Simulation summary

We ran r2SCAN on Hg4SeTe2S in Pm (remark: doubtful: it includes the strain energy of another functional's geometry) and found that its E$_{mix}$ (ref. Hg$_4$SeTe$_3$ and Hg$_4$SeS$_3$, both Pmm2) is 8.842 meV/atom.